{"compound": "wet-etch step in which HF and H₃O⁺ in water jointly break the Si-O bond of the SiO₂ cluster model SiF₃-OSiF₃", "system": "microsolvated by 3 additional H2O, c(preassociated etchant) = 1 mol/L, associative path", "method": "ωB97M-V/SMD//B3LYP-D4", "remark": "this method missed its lab check; rough, as its top isn't a saddle", "ΔE‡_elec(gas) contribution to ΔG‡ (25 °C) [kJ mol⁻¹]": -17.6, "continuum solvation contribution to ΔG‡ at 25 °C [kJ mol⁻¹]": -16.9, "vibrational zero-point term in the activation Gibbs energy at T = 25 °C [kJ mol⁻¹]": 11.5, "finite-temperature enthalpy correction to the Gibbs free energy barrier (without ZPVE) at 25 °C [kJ mol⁻¹]": 3.1, "ΔG‡ − ΔH‡ at 25 °C (entropic term, −TΔS‡) [kJ mol⁻¹]": 51.8}
{"compound": "bare (100) face of TiN", "system": "(2,4-dimethylpentadienyl)(ethylcyclopentadienyl)ruthenium adsorbed on a full inhibitor layer of bis(dimethylamino)dimethylsilane (bound by SiMe2(NMe2)2 → SiC4H12N* + C2H6N*; 1.1 per nm²), surface cell area 1.78 nm²", "method": "r2SCAN+rVV10", "remark": "not checked against measurements; its electronic state is in doubt", "non-dissociative adsorption energy (negative if bound) [eV]": -0.74}
{"compound": "C(ads) on CoSi₂(111) (Si termination, CO precoverage 3.6 nm⁻²)", "system": "supercell area of 1.12 nm²", "method": "RPBE//rev-vdW-DF2", "remark": "the same calculation in rev-vdW-DF2 missed its lab check on clean surfaces", "energy of formation from CH₄(g) and H₂(g) [eV]": 3.86}
{"compound": "CH₂CHCO* + O* -> CHCHCO* + OH* on Rh (111)", "method": "harmonic transition-state theory on optB88-vdW//rev-vdW-DF2", "remark": "the same calculation in rev-vdW-DF2 missed its lab check on barriers", "base-10 logarithm of the per-site forward rate constant in s⁻¹ at 200 °C and unit coverages": -1.2, "base-10 logarithm of the per-site forward rate constant in s⁻¹ at 300 °C and unit coverages": 1.4, "base-10 logarithm of the per-site forward rate constant in s⁻¹ at 400 °C and unit coverages": 3.2, "300 °C reverse rate constant per site at unit coverages, log10(k/s⁻¹)": 3.7}